Sr2TiPbO6 [C2/m] | PBEsol (remark: doubtful) | hole effective mass (harmonic mean over directions): 2.012 m₀
Ga3BP4 [P-4m2] | PBEsol | hole effective mass (harmonic mean over directions): 0.231 m₀ | VRH shear modulus G: 63.10 GPa | E$_{VRH}$: 156.2 GPa | elastic constant C$_{11}$: 188.3 GPa | elastic constant C$_{12}$: 36.63 GPa